Compound; System; Theory; Remark; Result
non-crystalline InGaZnO4; "O atom (bonded to 2 Ga and 1 Zn; 2.65 Å from the defect) at an O vacancy holding one H (charge +1; as H on metal; the missing O was bonded to 1 In, 2 Ga and 1 Zn; nearest metals Zn at 2.0 Å, Ga at 2.2 Å, In at 2.3 Å, Zn at 3.3 Å and Ga at 3.4 Å)"; LAK on r2SCAN geometries; "such values missed their lab check; a learned potential made the glass; includes a lasting rearrangement of the glass"; quadrupole coupling C_Q of ¹⁷O 4.03 MHz
neutral Xe atom interacting with a neutral Tl atom in vacuum; lowest potential curve found, separated-atom asymptote set to zero; scalar-relativistic Hartree-Fock; not checked against measurements; "interaction energy (0.9 Å apart) 611.7 eV; interaction energy (1 Å apart) 391.2 eV; interaction energy (1.1 Å apart) 253.5 eV"